Q: What does r²SCAN+rVV10 give for a surface Mg atom (bonded to 5 O, and to O of the adsorbate; 0.1 Å above the adsorbate-free surface's top heavy atom; one of 2 alike) beside reacted HCOOH (split into CHO2 (on Mg) and H (on O)) on clean (100)-oriented MgO surface (θ = 0.71 nm⁻²) (remark: other products may be lower)?
A: The Mg-O bond length (min) is 2.02 Å, the longest Mg–O bond is 2.30 Å and the Mg–O(ads) bond length is 2.08 Å.